{"formula": "MnZn2Al6", "sg": "P-62c", "xc": "LDA", "theoretical bandgap energy [eV]": 0.00}
{"formula": "Sc₃Ca₂S₆", "sg": "C2/m", "xc": "r²SCAN", "theoretical bandgap energy [eV]": 0.00}
{"formula": "GaAl", "sg": "R3̄m", "xc": "GW (G₀W₀@PBE)", "theoretical bandgap energy [eV]": 0.00}
{"formula": "Sn₃CuAg₈", "sg": "P3m1", "xc": "M06-SX", "theoretical bandgap energy [eV]": 0.00}